Computed values

formula	symmetry	theory	Drude plasma energy ħΩ_p [eV]	root-mean-square Fermi velocity [×10⁵ m/s]	bulk resistivity × electron mean free path [×10⁻¹⁶ Ω m²]	smallest intraband plasma frequency [eV]	maximum plasma frequency [eV]	electrical resistivity times electron mean free path (ρ·λ) for transport along the best axis [×10⁻¹⁶ Ω m²]
Ba3ZnIn	Cmcm	r2SCAN+rVV10	2.60	4.21	32.1	1.40	3.03	23.0
CaFe2Si3	Cmcm	r2SCAN	2.09	3.25	38.5	1.92	2.33	30.6
Ca2Ag3Ga4Al	P-4m2	r2SCAN	5.82	8.14	12.1	4.91	6.23	10.5
Ni14CuAs	Amm2	r2SCAN	3.82	2.33	10.2	3.70	3.98	8.17
La4NiIr3	Pmm2	r2SCAN	3.44	4.95	21.4	3.14	3.71	18.6
AgGa4Bi	C2/m	r2SCAN	4.75	7.97	18.7	3.96	5.76	13.1
La2Ni3CuSi4	P-4m2	r2SCAN	4.56	5.38	13.0	3.45	5.02	10.8
LaGaP	C2/m	r2SCAN+rVV10	4.52	8.58	22.3	2.62	5.21	17.2